Simulation summary

SiO2 on fully strained Si0.75Ge0.25(110) (a_∥ = a_Si), Si dangling bond (backed by three Si, a centre of the Pb family) near the interface, 0.7 Å into the Si0.75Ge0.25 from interface 2, total charge -1, reaction: Si-H + H in a bond of the channel → bare Si + H2 by HSE06 hybrid DFT (remark: one path at one site in one model; the bonds that change differ from those named; a higher saddle may be missing; a lower spin state wasn't relaxed; this method missed its lab check) => energy of the transition state relative to the neutral dangling bond alone, H2 in the gas and an electron at the conduction edge of Si0.75Ge0.25 1.71 eV